Simulation summary

- elementary step *H2O2 → *OOH + *H on Rh(111) in the presence of 1.9 adsorbed MeCp per nm², A = 1.57 nm²: harmonic transition-state theory on RPBE//rev-vdW-DF2 (remark: any barrier to entering the layer is left out) log10 of the unblocked reaction probability per gas-surface encounter at 300 °C (no blocking by the layer) -6.8
- surface reaction CH3CH2I* → C2H5* + I* over Ru(0001) at a Me-amd coverage of 3.1 per nm², 1.59 nm² cell, Me-amd: N,N'-dimethylacetamidinate: harmonic transition-state theory on RPBE//rev-vdW-DF2 (remark: any barrier to entering the layer is left out) log10 of the unblocked reaction probability per gas-surface encounter at 300 °C (no blocking by the layer) -20.1
- the reaction MoH2Cp2* → MoHCp2* + H* on Mo(110) precovered with 10.3 CO per nm², 1.75 nm² cell: harmonic transition-state theory on RPBE//rev-vdW-DF2 (remark: any barrier to entering the layer is left out; may be too fast, as any rise to the separated fragments isn't counted) log10 of the unblocked reaction probability per gas-surface encounter at 300 °C (no blocking by the layer) -32.7
- reaction NiCp(NO)* → Ni(NO)* + (Cp)* on Al/Ni-terminated NiAl(110) precovered with 4.3 C2H5 per nm², A = 0.94 nm²: harmonic transition-state theory on RPBE//rev-vdW-DF2 (remark: the layer rearranges into a higher form than its reference, and a lower one may exist; a lower path may have been missed; only an estimate, as no saddle converged; may be too fast, as any rise to the separated fragments isn't counted) log10 of the unblocked reaction probability per gas-surface encounter at 300 °C (no blocking by the layer) -31.3
- SiH3N(CH3)2* → N(CH3)2* + SiH3* on the (100) face of CoSi, Co/Si-terminated, with 1.3 iPr-amd nm⁻² preadsorbed, 1.56 nm² cell, iPr-amd: N,N'-diisopropylacetamidinate: harmonic transition-state theory on r2SCAN+rVV10//rev-vdW-DF2 (remark: the same calculation in rev-vdW-DF2 missed its lab check on clean surfaces' barriers; the program warned about an electronic state; only an estimate, as no saddle converged; the slab's lower magnetic state isn't used; may be too fast, as any rise to the separated fragments isn't counted) log10 of the unblocked reaction probability per gas-surface encounter at 300 °C (no blocking by the layer) -3.3
- the reaction N2H4* → 2 NH2* on Ir(111) precovered with 2.9 CH2CHCH2 per nm², 1.03 nm² cell: harmonic transition-state theory on optB88-vdW//rev-vdW-DF2 (remark: the same calculation in rev-vdW-DF2 missed its lab check on clean surfaces' barriers; the layer rearranges into a higher form than its reference, and a lower one may exist; any barrier to entering the layer is left out) log10 of the unblocked reaction probability per gas-surface encounter at 300 °C (no blocking by the layer) 0.0
- elementary step SiHCl3* → SiHCl2* + Cl* on the Si termination of NbSi2(10-12) at 16.9 nm⁻² Nb precoverage, A = 1.53 nm²: harmonic transition-state theory on r2SCAN+rVV10//rev-vdW-DF2 (remark: the same calculation in rev-vdW-DF2 missed its lab check on clean surfaces' barriers; the surface itself rearranges; counts from the reactant's rearranged layer; the layer is metastable; the path may rise further; only an estimate, as no saddle converged; may be too fast, as any rise to the separated fragments isn't counted; a reactant or product has no intact minimum) log10 of the reaction probability per incident gas molecule at 300 °C 0.0